DFT results

Crystal; Symmetry; Theory; Remark; Result
Ni3CuO6; P-1; r²SCANh; the magnetic order is undecided; "largest atom-resolved magnetic moment 0.89 μ_B; J_s 0.11 T"
TbAlH6; R-3; r2SCAN; -; volume per atom 8.4 Å3/atom
ZnAg2SiO4; Pc; r²SCAN, without spin-orbit coupling, over all directions; -; electron band mass 0.36 mₑ
W2Sr2N5; C2/m; r2SCAN; -; bulk modulus B_0 114 GPa